Calculated properties

amorphous Ga-Zn mixed oxide with a molar Ga-to-Zn ratio of 2:1, O atom (bonded to 3 Ga; 3.10 Å from the defect) at an O vacancy with one H 2.6 Å away (charge -1; as H on metal; the missing O was bonded to 3 Ga; the metals nearest to the vacant site are Ga at 1.4 Å, Ga at 1.6 Å, Ga at 2.2 Å, Ga at 3.4 Å and Zn at 3.4 Å); r²SCAN (remark: not checked against measurements; a learned potential made the glass; metals trap two of the electrons; without the cell's charged background, about 0.2 eV higher per unit of positive charge; with the core hole its sign may differ); initial-state chemical shift of the O 1s binding energy from its mean in the defect-free film 0.18 eV; initial-state O 1s core-level shift (CLS) from the same atom's binding energy in the pristine structure -0.39 eV
amorphous In₂O₃, O atom (bonded to 3 In; 2.52 Å from the defect) at an O vacancy with one H 2.1 Å away (charge -1; as H on metal; the missing O was bonded to 3 In; the metals nearest to the vacant site are In at 1.6 Å, In at 1.8 Å, In at 2.1 Å, In at 3.6 Å and In at 3.8 Å); r²SCAN (remark: not checked against measurements; a learned potential made the glass; it may ionize in a larger cell; metals trap two of the electrons, and in HSE06 such forms are almost never as stable as charge +1; without the cell's charged background, about 0.2 eV higher per unit of positive charge; with the core hole its sign may differ); initial-state chemical shift of the O 1s binding energy from its mean in the defect-free film 0.11 eV; initial-state O 1s core-level shift (CLS) from the same atom's binding energy in the pristine structure -0.02 eV